At the r2SCAN level, Ba8SrCaTi2Nb4O24 (space group R-3m) shows a ρ_calc of 5.92 g/cc and an E_coh per atom of 6.34 eV/atom.
At the HSE06 level, LuBeScHfO6 (space group P21) shows a computed VBM–CBM gap of 5.84 eV.